formula & case & functional & remark & result \\
\hline
tetragonal (P42/nmc) ZrO2 with Y on 18.8% of the cation sites and compensating vacancies on 4.69% of the O sites & stress-free, one quasi-random Zr26Y6O61 cell & r2SCAN+rVV10 & this method missed its lab check; nearer to cubic than to tetragonal & mean static dielectric constant at fixed strain 32.5; lowest principal static dielectric constant at constant strain 30.2; intermediate principal component of the static permittivity tensor (clamped) 33.4; maximum principal value of the clamped static dielectric tensor (constant strain) 33.9 \\
monoclinic (P21/c) Hf0.5Zr0.5O2 with Al on 6.25% of the cation sites and Ta on 6.25% of the cation sites & clamped to the polar phase's (001) plane at -2% biaxial strain, in its own lowest orientation, one quasi-random Hf14Zr14Al2Ta2O64 cell & r2SCAN meta-GGA & not checked against measurements & mean static dielectric constant at fixed strain 18.7; out-of-plane static permittivity at fixed strain, long axis along the film normal and twofold axis in plane 15.9; ⟨ε$_{∞}$⟩ 4.72; lowest principal static dielectric constant at constant strain 15.6; intermediate principal component of the static permittivity tensor (clamped) 20.1; maximum principal value of the clamped static dielectric tensor (constant strain) 20.4 \\